free-standing (100) slab of antipolar orthorhombic (Pbca) HfO<sub>2</sub> with 6 cation layers, 2 adsorbed H<sub>2</sub>O per face per 26 Å² surface unit cell, indices based on a 10.0 × 5.2 × 5.0 Å unit cell by r2SCAN+rVV10 (remark: not checked against measurements) => cation layer 1–2 spacing change vs. bulk (layer 1 at surface, avg. of both sides) -0.1 %, cation layer 2–3 spacing change vs. bulk (layer 1 at surface, avg. of both sides) -0.1 %, cation layer 3–4 spacing change vs. bulk (layer 1 at surface, avg. of both sides) 0.1 %
m-ZrO<sub>2</sub> (-101) slab in vacuum (P21/c, 8 cation layers), -1.5% in-plane biaxial strain, unpassivated by r2SCAN+rVV10 (remark: this method missed its lab check) => cation layer 1–2 spacing change vs. bulk (layer 1 at surface, avg. of both sides) -6.5 %, cation layer 2–3 spacing change vs. bulk (layer 1 at surface, avg. of both sides) 1.7 %, cation layer 3–4 spacing change vs. bulk (layer 1 at surface, avg. of both sides) 1.6 %, cation layer 4–5 spacing change vs. bulk (layer 1 at surface, avg. of both sides) -0.2 %
m-Hf<sub>0.5</sub>Zr<sub>0.5</sub>O<sub>2</sub> (111) slab in vacuum (P21/c, 5 cation layers), 5 H<sub>2</sub>O adsorbed on each side of the slab per 49 Å² cell, alternating Hf and Zr cation planes by r2SCAN+rVV10 (remark: not checked against measurements; some molecules are loosely bound and turn easily; sensitive to the arrangement of H) => interlayer relaxation between cation layers 1 and 2 relative to the bulk (numbered from the surface with the higher vacuum level) 0.1 %, interlayer relaxation between cation layers 2 and 3 relative to the bulk (numbered from the surface with the higher vacuum level) 0.2 %, interlayer relaxation between cation layers 3 and 4 relative to the bulk (numbered from the surface with the higher vacuum level) 0.2 %, interlayer relaxation between cation layers 4 and 5 relative to the bulk (numbered from the surface with the higher vacuum level) 0.1 %
unsupported orthorhombic TiO<sub>2</sub>(100) film (α-PbO<sub>2</sub> type, Pbcn, 8 cation layers), orientation given in the axes of a 4.5 × 5.5 × 4.9 Å cell, both faces clean by r2SCAN+rVV10 (remark: this method missed its lab check) => cation layer 1–2 spacing change vs. bulk (layer 1 at surface, avg. of both sides) -1.2 %, cation layer 2–3 spacing change vs. bulk (layer 1 at surface, avg. of both sides) -0.3 %, cation layer 3–4 spacing change vs. bulk (layer 1 at surface, avg. of both sides) -0.1 %, cation layer 4–5 spacing change vs. bulk (layer 1 at surface, avg. of both sides) 0.0 %
free-standing α-Al<sub>2</sub>O<sub>3</sub> in the corundum structure (R-3c, (0001) slab, thickness = 12 cation layers), orientation given in the axes of a 4.8 × 4.8 × 13.0 Å cell, both faces clean by r2SCAN+rVV10 (remark: this method missed its lab check) => cation layer 1–2 spacing change vs. bulk (layer 1 at surface, avg. of both sides) -20.5 %, cation layer 2–3 spacing change vs. bulk (layer 1 at surface, avg. of both sides) 3.2 %, cation layer 3–4 spacing change vs. bulk (layer 1 at surface, avg. of both sides) 0.7 %, cation layer 4–5 spacing change vs. bulk (layer 1 at surface, avg. of both sides) -0.2 %, cation layer 5–6 spacing change vs. bulk (layer 1 at surface, avg. of both sides) 0.1 %, cation layer 6–7 spacing change vs. bulk (layer 1 at surface, avg. of both sides) 0.1 %
β-Ga<sub>2</sub>O<sub>3</sub> film (C2/m phase, (010) orientation, free-standing, 10 cation layers), 2 adsorbed H<sub>2</sub>O per face per 69 Å² surface unit cell, indices based on a 12.2 × 3.0 × 5.8 Å unit cell by r2SCAN+rVV10 (remark: not checked against measurements) => cation layer 1–2 spacing change vs. bulk (layer 1 at surface, avg. of both sides) 2.9 %, cation layer 2–3 spacing change vs. bulk (layer 1 at surface, avg. of both sides) -2.2 %, cation layer 3–4 spacing change vs. bulk (layer 1 at surface, avg. of both sides) 1.8 %, cation layer 4–5 spacing change vs. bulk (layer 1 at surface, avg. of both sides) -1.2 %, cation layer 5–6 spacing change vs. bulk (layer 1 at surface, avg. of both sides) 1.0 %
a free-standing (10-10) film of 6 cation layers cut from wurtzite (P63mc) ZnO, 2×1 cell, with 5 H2O taken up on each face per 34 Å² cell by r2SCAN+rVV10 (remark: not checked against measurements) => cation layer 1–2 spacing change vs. bulk (layer 1 at surface, avg. of both sides) -0.1 %, cation layer 2–3 spacing change vs. bulk (layer 1 at surface, avg. of both sides) -0.1 %, cation layer 3–4 spacing change vs. bulk (layer 1 at surface, avg. of both sides) -0.1 %
a free-standing (100) film of 8 cation layers cut from rock salt (Fm-3m) MgO, 2×2 cell, with 2 × (O replaced by 2 F) on each face per 35 Å² cell by r2SCAN+rVV10 (remark: not checked against measurements) => cation layer 1–2 spacing change vs. bulk (layer 1 at surface, avg. of both sides) 24.4 %, cation layer 2–3 spacing change vs. bulk (layer 1 at surface, avg. of both sides) 0.5 %, cation layer 3–4 spacing change vs. bulk (layer 1 at surface, avg. of both sides) 0.1 %, cation layer 4–5 spacing change vs. bulk (layer 1 at surface, avg. of both sides) 0.1 %